Crystal & Symmetry & Case & Theory & Near-Fermi-level density of states (DOS, window half-width ≈ 0.4 eV) [states/eV per atom] \\
\hline
Nb$_4$Pd$_5$ & I4/mmm & neutral Nb vacancy defect, 27-site supercell & OFR2 & 0.856 \\
SrPt$_3$Al$_2$ & P6/mmm & substitutional Sn impurity at the Al site, 1 out of 12 & PBEsol & 0.300 \\
ZrCuAl$_2$ & C2/m & substitutional Ti impurity at the Zr site (16-fold site), 1 out of 9 & r2SCAN & 0.303 \\
NiAu$_4$Ag & P4/mmm & - & optPBE-vdW & 0.693 \\